DFT results

We ran DFT (r2SCAN) on zinc-blende CdS in F-43m and found that its static dielectric constant is 9.1. In experiments on CdS (P63mc), the static permittivity is 9.02 (300 K, for shear acoustic mode).
When Zr$_3$HfSc in Cm (+2.4% biaxial strain in (001), no Poisson relaxation) is calculated with DFT (PBEsol), the density of states within about 0.2 eV of the Fermi level is 1.519 states/eV per atom, the energy relative to the unstrained cell is 15.88 meV/atom and the mean in-plane stress, positive in tension is 4.462 GPa.
We ran evGW@r²SCAN on ordered Al$_{0.75}$Ga$_{0.25}$O in P1 (uniaxial strain ε = -1.2% along [001]) and found that its calculated band gap is 4.90 eV.
When BaSr2LaO4 in Cm is calculated with hybrid DFT (HSE06), the density of states within about 0.4 eV of the Fermi level is 0.192 states/eV per atom, the highest zone-centre vibration of the computed cell is 369.8 cm⁻¹ and the energy of mixing from Ba3LaO4 and Sr3LaO4 in the C2/m structure is 0.857 meV/atom.